Be5K2H12 (P1) / hybrid DFT (HSE06) / computed smallest valence-to-conduction band separation at the same k-point: 5.26 eV
Be2KF5 (C2) / hybrid DFT (HSE06) / computed smallest valence-to-conduction band separation at the same k-point: 9.93 eV
PtCs2F6 (P-3m1) / hybrid DFT (HSE06) / computed smallest valence-to-conduction band separation at the same k-point: 4.98 eV
CoCsCl3 (P6_3/mmc) / r2SCAN+rVV10 / computed smallest valence-to-conduction band separation at the same k-point: 0.71 eV